DFT results

Task: estimate the r²SCAN+rVV10 result for RbTl2PuI6 (R3).
Answer: net magnetic moment 0.5 μB per atom

Q: What does r2SCAN give for Ca2Sr3Ba4 (C2/m, #12)?
A: The net magnetic moment is 0.0 μB per atom.

Task: estimate the r2SCAN result for GaPtRh (Pnma, #62).
Answer: net magnetic moment 0.1 μB per atom

Task: estimate the r2SCAN result for Fe5Mn2Cr (I4/mmm, #139).
Answer: net magnetic moment 2.0 μB per atom

Task: estimate the r²SCAN+U result for MnVO4·H2O (C2/c, #15).
Answer: net magnetic moment 0.0 μB per atom

Q: What does r2SCAN give for Am3AcN4 (Cmmm, #65)?
A: The net magnetic moment is 2.2 μB per atom.

Task: estimate the r²SCAN+U result for CoNiLa3SrO8 (Pm, #6).
Answer: net magnetic moment 0.0 μB per atom

Task: estimate the r2SCAN result for Ti3ScMg2S8 (R-3m, #166).
Answer: net magnetic moment 0.0 μB per atom

Q: What does r²SCAN+U give for ZnCu2TeO6 (C2/c, #15)?
A: The net magnetic moment is 0.0 μB per atom.

Q: What does r²SCAN+U give for Sc3NpB4O12 (R3, #146)?
A: The net magnetic moment is 0.2 μB per atom.

Task: estimate the r2SCAN result for BaSr12Ca3 (P4/mmm).
Answer: net magnetic moment 0.2 μB per atom

Task: estimate the r2SCAN result for CsNp3O9 (P6/mmm).
Answer: net magnetic moment 0.0 μB per atom

Task: estimate the r2SCAN result for LuGdO3 (Pnma, #62).
Answer: net magnetic moment 0.0 μB per atom

Q: What does r²SCAN+rVV10 give for AgGd2KSe4 (Cmcm, #63)?
A: The net magnetic moment is 0.0 μB per atom.

Q: What does r²SCAN+U give for CoGdSr3O6 (R-3c, #167)?
A: The net magnetic moment is 0.6 μB per atom.

Task: estimate the r2SCAN result for FeScB4 (Pbam, #55).
Answer: net magnetic moment 0.0 μB per atom